Calculated properties

Within r²SCAN+U, rhombohedral K2Mn(CO3)2 [No. 166] is found to have a net magnetic moment μ of 0.00 Bohr magnetons per atom.